Computed values

Within HSE06 on r²SCAN geometries, a Ga atom (bonded to 4 O; 3.91 Å from the defect) at an O vacancy holding one H (charge +1; as H on metal; the missing O was bonded to 1 In and 2 Ga; nearest metals Ga at 1.7 Å, Ga at 1.8 Å, In at 2.6 Å, Ga at 3.3 Å and In at 3.7 Å) in a-InGaO (In:Ga = 1:5) (remark: such values missed their lab check; a learned potential made the glass) is found to have a quadrupole coupling C_Q of ⁷¹Ga of -23.3 MHz.
Within DFT (r2SCAN), an O atom (bonded to 1 In and 3 Zn; 2.49 Å from the defect) at interstitial H (charge -1; as a hydroxyl; nearest metals Zn at 2.4 Å, Zn at 2.4 Å, Zn at 2.4 Å, Zn at 2.4 Å and In at 2.5 Å) in a-InZnO (In:Zn = 1:2) (remark: not checked against measurements; a learned potential made the glass; it may ionize in a larger cell; metals trap two of the electrons, and in HSE06 such forms are almost never as stable as charge +1; without the cell's charged background, about 0.2 eV higher per unit of positive charge; with the core hole its sign may differ) is found to have an initial-state O 1s binding-energy shift (relative to its element's mean in the defect-free film) of -0.28 eV and an initial-state O 1s binding-energy shift (relative to the same atom without the defect) of -0.10 eV.
Within HSE06//r²SCAN+rVV10, the reaction HBr(g) → HBr(surface, split or whole) on initially uncovered monoclinic-phase WO3 (001) facet following adsorption of 2.8 HBr per square nanometre (lateral cell area of 1.08 nm²) (remark: not checked against measurements) is found to have a mean reaction energy (from zero up to this coverage) of -0.49 eV and a mean reaction energy (from 1.8 per nm² up to this coverage) of -0.53 eV.
a capacitor stack at 0 V (film: wurtzite Zn0.67Mg0.33O (0001), both electrodes: Hf (0001)) (8 cation planes thick, ordered alloy with zigzag chains of the rarer cation, hcp Hf strained to fit the film, single domain, at the interface that the polarization points away from) was studied in r²SCAN+rVV10 (remark: not checked against measurements; an interface reacted), where its areal density of contacts from the film's Mg to the electrode's Hf equals 11.0 per nm², its shortest length of contacts from the film's Mg to the electrode's Hf equals 3.06 Å and its mean length of contacts from the film's Mg to the electrode's Hf equals 3.15 Å.
Within PBEsol ΔSCF on r²SCAN+rVV10 geometries, a surface Si atom (bonded to 4 Ni and Si, and to In of the adsorbate; level with the adsorbate-free surface's top heavy atom) beside intact adsorbed InCl3 on clean (010) face of orthorhombic NiSi (Pnma, shortest axis b) (0.89 nm⁻² coverage) (remark: its lab check passed, but had no case like this; the thin slab distorts; the surface is metastable, as it has a lower form; partly dissociated, with a bond stretched by over 18%; at best metastable, as a reacted form is lower) is found to have a core-level Si 2p3/2 binding energy (from the Fermi level, calibrated to one measured line) of 99.58 eV and a core-level Si 2p3/2 binding-energy shift (relative to the substrate's own line) of -0.19 eV.
Within DFT (r2SCAN), Ga on Ta's site in amorphous Ta4N (mean over sites) (remark: a learned potential made the glass) is found to have a Bader charge of Ga of -0.53 e, a Bader volume of Ga of 16.9 Å³, a magnetic moment of Ga of 0 μB and a distance from Ga to its nearest atom of 2.50 Å.
an antiparallel bilayer of CdI2-type ZnCl2 on GaS sliding from AbbA BaC to AbbA CbA stacking (stacking order: bottom → top, anions: uppercase, in-plane lattices: strained to match) was studied in r²SCAN+rVV10 (remark: not checked against measurements), where its sliding barrier (out of AbbA BaC stacking) equals 11.92 meV per unit cell, its sliding barrier per area (out of AbbA BaC stacking) equals 1.087 meV/Å² and its sliding barrier (out of AbbA CbA stacking) equals 10.08 meV per unit cell.
Within optB88-vdW//rev-vdW-DF2, adsorbed (CH3)2NNH2 splitting into adsorbed N(CH3)2 and NH2 on Rh(111) predosed with 1.9 (Cp) per nm² (simulation cell of 1.57 nm² in the surface plane) (remark: the same calculation in rev-vdW-DF2 missed its lab check on clean surfaces' barriers; the clean surface's cell may differ in width) is found to have an energy of the transition state less that on the clean surface, both relative to the gas of 0.35 eV.